Q: What does PBEsol give for the band of the antisymmetric Si-Cl stretch of Cl bonded to Si (one mode per cell) at the reacting site after the step SiH2Cl2(g) → SiHCl2* + H* (at neighbouring atoms of two dimers in one row (bare Ge and bare Ge)) on Si(001)-2×1 surface without adsorbates (cell area 2.4 nm²) (remark: not checked against measurements; the product may have lower forms; rough, from few k-points)?
A: The infrared band strength per cell, summed over the two in-plane axes is 99 km/mol.

Task: estimate the r²SCAN+rVV10 result for the band of the bend of OH bonded to Si (mixed with the Si-O stretch of OH bonded to Si; motion of the slab's own bonds; the 2nd highest in wavenumber of 3 such; one mode per cell) at the reacting site before the step O-H* + SiMe3Cl → O-SiMe3* + HCl on amorphous SiO2 with 4.1 OH per nm² (1.5 nm² cell) (remark: not checked against measurements; one small patch, and a learned potential made the glass).
Answer: out-of-plane IR intensity per cell 0.0 km/mol